{"formula": "Mg(H2SO4)2(HSO4)2", "sg": "P21/c", "case": "(010) surface, ending in 2 H (out of H2O) over O (out of H2O) and O, from the bulk band edges", "xc": "HSE06", "electron affinity [eV]": 0.99}
{"formula": "SnMgAsP (110) surface", "sg": "Cc", "case": "terminated by half a layer of As over Mg, As and Sn, from the bulk band edges", "xc": "HSE06", "electron affinity [eV]": 3.18}
{"formula": "ScBi3S6 (21-34) surface", "sg": "R-3", "case": "terminated by Bi2S3 over S, from the bulk band edges", "xc": "r²SCAN+rVV10", "electron affinity [eV]": 3.75}
{"formula": "SnZrS3 (100) surface", "sg": "Pnma", "case": "terminated by Sn over S (out of ZrS), S, Zr (out of ZrS) and S, from the bulk band edges", "xc": "r²SCAN+rVV10", "electron affinity [eV]": 3.89}
{"formula": "In2BaSe4 (011) surface", "sg": "Fddd", "case": "terminated by Se over 3 Se, from the bulk band edges", "xc": "HSE06", "electron affinity [eV]": 3.74}
{"formula": "CsSCN (001) surface", "sg": "Pnma", "case": "terminated by S over Cs, from the bulk band edges", "xc": "r²SCAN+rVV10", "electron affinity [eV]": 1.02}
{"formula": "HfZn2O4 (20-1) surface", "sg": "C2/m", "case": "terminated by O over Zn, from the bulk band edges", "xc": "r2SCAN", "electron affinity [eV]": 3.97}
{"formula": "Bi3AsSe3 (001) surface", "sg": "P2_1/m", "case": "terminated by Se over BiAs, from the bulk band edges", "xc": "HSE06", "electron affinity [eV]": 4.21}